First-principles data

We ran r2SCAN+SOC on palladium incorporated on the ruthenium sublattice (site 1 of 2) in tetragonal Hf₅Ru₃ [P4/mmm] (1 in 12) and found that its density of states within about 0.4 eV of the Fermi level is 0.676 states/eV per atom.
When hafnium incorporated on the zirconium sublattice (8-fold site) in hexagonal Zr₅Pt₃ [P6₃/mcm] (1 in 20) is calculated with DFT-r2SCAN, the density of states within about 0.4 eV of the Fermi level is 0.931 states/eV per atom.
We ran optB88-vdW on monoclinic Au₆In₂BiSb₃ [Pm] and found that its density of states within about 0.4 eV of the Fermi level is 0.363 states/eV per atom.
When hexagonal TaMoS₄ [P6̄m2] is calculated with SCAN, the density of states within about 0.4 eV of the Fermi level is 0.336 states/eV per atom.
When orthorhombic ZrNbBi [Fmmm] is calculated with BEEF-vdW, the density of states within about 0.4 eV of the Fermi level is 0.605 states/eV per atom.
When neutral indium on the iron site in cubic TaFe₄In [F4̄3m] (24-atom cell) is calculated with DFT-HSE06, the density of states within about 0.4 eV of the Fermi level is 0.300 states/eV per atom, the spin polarisation near the Fermi level is -55.88 %, the net spin moment of the cell is 35.16 μB and the largest spin moment on one atom is 2.913 μB.
We ran MVS on Ge substituting for Al in InGaAlSb3 [Amm2] (1 in 4) and found that its density of states within about 0.4 eV of the Fermi level is 0.285 states/eV per atom.
When a neutral nitrogen interstitial in orthorhombic ScGe₃ [Cmcm] (32-atom cell) is calculated with DFT-HSE06, the density of states within about 0.4 eV of the Fermi level is 0.262 states/eV per atom.